DFT results

According to r2SCAN+rVV10, the reaction Si-CH3 + H2S → Si-SH + CH4 of one molecule with one Si-CH3 bond in organosilicate glass (SiCOH) with CH3/Si = 1 (Si22C22O33H66 model) (for one 1.85 Å Si–C bond selected for low transition-state energy, attacked Si coordinated by 2 O and 2 C, leaving C by 3 H and 1 Si, at 111°, 111° and 113° to the breaking bond) (remark: this method missed its lab check on reaction energies; the glass is a bond-switching model) has a ΔGr (byproduct removed to the gas phase, T = 25 °C, pi = 1 bar for every gas) of -0.59 eV, a ΔGr (byproduct removed to the gas phase, T = 400 °C, pi = 1 bar for every gas) of -0.54 eV and a ΔGr (byproduct removed to the gas phase, T = 900 °C, pi = 1 bar for every gas) of -0.46 eV. At the r2SCAN+rVV10 level, the reaction Nb-O + H2 → Nb-H + H-O of one molecule with one Nb-O bond in vitreous Nb2O5 (single typical site: bond length 1.86 Å, Nb under attack with 6 O neighbors, departing O with 2 Nb neighbors and a bond angle of 145°) (remark: this method missed its lab check on reaction energies; a learned potential made the glass; other bonds change too; the search is unsure in glasses with a metal; reducing the cations instead may be far more favourable; the attacked bond doesn't fully break) shows a G(products) − G(reactants) at 25 °C with each gas at 1 bar of 1.45 eV, a G(products) − G(reactants) at 400 °C with each gas at 1 bar of 1.95 eV and a G(products) − G(reactants) at 900 °C with each gas at 1 bar of 2.63 eV. At the r2SCAN+rVV10 level, the reaction La-O + H2 → La-H + H-O of one molecule with one La-O bond in vitreous LaAlO3 (for one 2.64 Å bond chosen as representative, with 7 O around the La under attack and 2 Al plus 1 La around the leaving O, at 92° and 113° to the bond) (remark: this method missed its lab check on reaction energies; a learned potential made the glass; other bonds change too; the search is unsure in glasses with a metal; the attacked bond doesn't fully break) shows a G(products) − G(reactants) at 25 °C with each gas at 1 bar of 1.96 eV, a G(products) − G(reactants) at 400 °C with each gas at 1 bar of 2.46 eV and a G(products) − G(reactants) at 900 °C with each gas at 1 bar of 3.13 eV. According to r2SCAN+rVV10, the reaction Si-N + H2 → Si-H + H-N of one molecule with one Si-N bond in hydrogenated amorphous silicon carbonitride (a-SiCN:H, 21 at.% H, Si46N32C26H28 cell) (single site selected for low ETS, d(Si–N) = 1.94 Å, attacked Si bonded to 2 N + 2 C, leaving N to 3 Si, ∠Si–N–Si = 103° and 144° from this bond) (remark: this method missed its lab check on reaction energies; the glass is a bond-switching model; this glass's gap and easiest reactions may be those of defects) has a G(products) − G(reactants) at 25 °C with each gas at 1 bar of 0.01 eV, a G(products) − G(reactants) at 400 °C with each gas at 1 bar of 0.53 eV and a G(products) − G(reactants) at 900 °C with each gas at 1 bar of 1.24 eV. According to r2SCAN+rVV10, the reaction Si-O + HBr → Si-Br + H-O of one molecule with one Si-O bond in vitreous La2Si2O7 (at one 1.68 Å bond of the attacked SiO4 unit, selected for low transition-state energy, the leaving O bound to 2 Si and 1 La at 115° and 122° from the bond) (remark: this method missed its lab check on reaction energies; a learned potential made the glass; other bonds change too; the search is unsure in glasses with a metal; the molecule splits at another bond first) has a G(products) − G(reactants) at 25 °C with each gas at 1 bar of 1.33 eV, a G(products) − G(reactants) at 400 °C with each gas at 1 bar of 1.95 eV and a G(products) − G(reactants) at 900 °C with each gas at 1 bar of 2.75 eV. According to r2SCAN+rVV10, the reaction Si-O + HF → Si-F + H-O of one molecule with one Si-O bond in vitreous Na2Si2O5 (single typical site: bond length 1.64 Å, Si under attack with 4 O neighbors, departing O with 2 Si neighbors and a bond angle of 130°) (remark: this method missed its lab check on reaction energies; a learned potential made the glass; other bonds change too; the search is unsure in glasses with a metal) has a G(products) − G(reactants) at 25 °C with each gas at 1 bar of 0.61 eV, a G(products) − G(reactants) at 400 °C with each gas at 1 bar of 1.20 eV and a G(products) − G(reactants) at 900 °C with each gas at 1 bar of 1.97 eV. According to r2SCAN+rVV10, the reaction Sn-O + NH3 → Sn-NH2 + H-O of one molecule with one Sn-O bond in vitreous SnO2 (reaction at one typical 2.12 Å bond, where the attacked Sn has 6 O ligands and the departing O binds 4 Sn at 95°, 100° and 117° to that bond) (remark: this method missed its lab check on reaction energies; a learned potential made the glass; other bonds change too; the search is unsure in glasses with a metal) has a G(products) − G(reactants) at 25 °C with each gas at 1 bar of 2.69 eV, a G(products) − G(reactants) at 400 °C with each gas at 1 bar of 3.35 eV and a G(products) − G(reactants) at 900 °C with each gas at 1 bar of 4.21 eV. According to r2SCAN+rVV10, the reaction B-O + CH3OH → B-OCH3 + H-O of one molecule with one B-O bond in B- and P-doped silica glass with B:P:Si = 3:2:14 (simulated as Si28B6P4O75) (one typical scissile bond of 1.36 Å, first coordination shell of the attacked B: 3 O, of the leaving O: 1 B and 1 Si subtending 124°) (remark: this method missed its lab check on reaction energies; the glass is a bond-switching model) has a G(products) − G(reactants) at 25 °C with each gas at 1 bar of 0.54 eV, a G(products) − G(reactants) at 400 °C with each gas at 1 bar of 1.23 eV and a G(products) − G(reactants) at 900 °C with each gas at 1 bar of 2.08 eV.